Within DFT-LDA, 3R graphite (carbon) (strained +1.12% in shear between [1$\bar{1}$00] and [11$\bar{2}$0]) is found to have a lowest ω$_{opt}$(Γ) (< 0 if imaginary) of 881.3 cm⁻¹.
GaRhS (Pmn2$_{1}$) (+1% uniaxial deformation along [010]) was studied in PET-MAD-S 1.6 (machine-learned potential), where its lowest ω$_{opt}$(Γ) (< 0 if imaginary) equals 89.36 cm⁻¹.
Within DFT (PBEsol), Al$_{3}$PtLa$_{2}$CaGe$_{2}$ (Amm2) is found to have a lowest ω$_{opt}$(Γ) (< 0 if imaginary) of 82.98 cm⁻¹, an e-ph coupling constant of 0.621 and a conduction-electron mean free path at 300 K of 3.619 nm.
Within DFT (PBEsol), ScK$_{3}$Cl$_{6}$ (R$\bar{3}$) (+1.6% uniaxial deformation along [0001]) is found to have a lowest ω$_{opt}$(Γ) (< 0 if imaginary) of 56.22 cm⁻¹.
Mg$_{4}$K$_{2}$Cs$_{2}$SbAs$_{3}$ (I4mm) was studied in DFT (PBEsol), where its lowest ω$_{opt}$(Γ) (< 0 if imaginary) equals 51.12 cm⁻¹.
tellurium(IV) oxide (P4$_{2}$/mbc) was studied in rVV10, where its lowest ω$_{opt}$(Γ) (< 0 if imaginary) equals -73.14 cm⁻¹.
AgCaSeCl (R$\bar{3}$m) (biaxially strained by +1.5% in the (0001) plane) was studied in rVV10, where its lowest ω$_{opt}$(Γ) (< 0 if imaginary) equals 48.74 cm⁻¹.
Within DFT (PBEsol), CuLuO$_{2}$ (R$\bar{3}$m) is found to have a lowest ω$_{opt}$(Γ) (< 0 if imaginary) of 109.9 cm⁻¹, a mean electronic dielectric constant ε$_{∞}$ of 5.248, a static refractive index n(0) averaged over directions of 2.291 and an optical birefringence (extraordinary minus ordinary) of -0.157.
Within DFT (PBEsol), Nb$_{3}$C$_{2}$As (P6$_{3}$/mmc) is found to have a lowest ω$_{opt}$(Γ) (< 0 if imaginary) of 79.41 cm⁻¹, a phonon-limited basal-plane resistivity at 300 K of 63.05 micro-ohm cm, a ρ$_{ph}$(300 K) along c of 45.30 micro-ohm cm, an e-ph coupling constant of 1.119 and a conduction-electron mean free path at 300 K of 2.093 nm.
Within DFT (PBEsol), Co$_{2}$CsP$_{2}$ (I4/mmm) (-1.6% uniaxial deformation along [001]) is found to have a lowest ω$_{opt}$(Γ) (< 0 if imaginary) of 79.51 cm⁻¹.
Within r2SCAN meta-GGA, ScAl3N4 (Amm2) is found to have a lowest ω$_{opt}$(Γ) (< 0 if imaginary) of 180.1 cm⁻¹, a mean κ$_{lat}$ (T = 300 K) of 84.99 W m-1 K-1 and a direction-averaged lattice contribution to the thermal conductivity at 300 K with every element isotopically pure of 85.05 W m-1 K-1.
Nb9Fe2Ru (C2/m) (-1% biaxial strain in the (001) plane) was studied in DFT (PBEsol), where its lowest ω$_{opt}$(Γ) (< 0 if imaginary) equals 104.8 cm⁻¹.
Within DFT (PBEsol), hafnium(IV) oxide (P4$_{2}$/nmc) (biaxially strained by -1.2% in the (001) plane) is found to have a lowest ω$_{opt}$(Γ) (< 0 if imaginary) of 110.2 cm⁻¹, a mean κ$_{lat}$ (T = 300 K) of 6.242 W m-1 K-1, a lattice thermal conductivity κ$_{⊥}$ (normal to c) at 300 K of 6.893 W m-1 K-1, a c-axis lattice thermal conductivity at 300 K of 4.942 W m-1 K-1 and a direction-averaged lattice contribution to the thermal conductivity at 300 K with every element isotopically pure of 6.250 W m-1 K-1. In experiments on unstrained HfO2 (phase not stated), the thermal conductivity is 1.14 W/(m K) (298 to 698 K).
Within HSE06+D3, CsH$_{2}$I (Pmmn) is found to have a lowest ω$_{opt}$(Γ) (< 0 if imaginary) of -172.8 cm⁻¹.
Within HSE06 hybrid DFT, KF$_{2}$ (I4/mmm) is found to have a lowest ω$_{opt}$(Γ) (< 0 if imaginary) of -201.8 cm⁻¹.
Within HSE06 hybrid DFT, CrW$_{4}$ (I4/m) is found to have a lowest ω$_{opt}$(Γ) (< 0 if imaginary) of 141.1 cm⁻¹.
CuSr$_{2}$O$_{2}$Cl (R$\bar{3}$m) was studied in DFT-LDA, where its lowest ω$_{opt}$(Γ) (< 0 if imaginary) equals 61.33 cm⁻¹.
Mg2Zn3Te5 (R3m) was studied in DFT (PBEsol), where its lowest ω$_{opt}$(Γ) (< 0 if imaginary) equals 25.26 cm⁻¹, its mean electronic dielectric constant ε$_{∞}$ equals 7.506 and its static refractive index n(0) averaged over directions equals 2.740.
Within DFT (PBEsol), AlGaP$_{2}$ (R$\bar{3}$m) (biaxially strained by +2% in the (0001) plane) is found to have a lowest ω$_{opt}$(Γ) (< 0 if imaginary) of 57.76 cm⁻¹.
Within PBEsol+D3(BJ), elemental fluorine (I4/m) (at 0.5 gigapascals) is found to have a lowest ω$_{opt}$(Γ) (< 0 if imaginary) of 19.20 cm⁻¹.
InTlThF$_{6}$ (P$\bar{6}$) (+3% biaxial strain in (0001), no Poisson relaxation) was studied in PET-OMat-S (machine-learned potential), where its lowest ω$_{opt}$(Γ) (< 0 if imaginary) equals -38.64 cm⁻¹.
ThCr2Si2-type LaCo2P2 (I4/mmm) (at 6 GPa) was studied in r2SCAN meta-GGA, where its lowest ω$_{opt}$(Γ) (< 0 if imaginary) equals 134.6 cm⁻¹.
Within PET-MAD-S 1.6 (machine-learned potential), CdPt$_{2}$Ca$_{2}$ (Immm) is found to have a lowest ω$_{opt}$(Γ) (< 0 if imaginary) of 67.18 cm⁻¹.
Within r²SCAN+D3(BJ), IrCrTe (Cmcm) (strained +2.4% in shear between [010] and [001]) is found to have a lowest ω$_{opt}$(Γ) (< 0 if imaginary) of 79.09 cm⁻¹.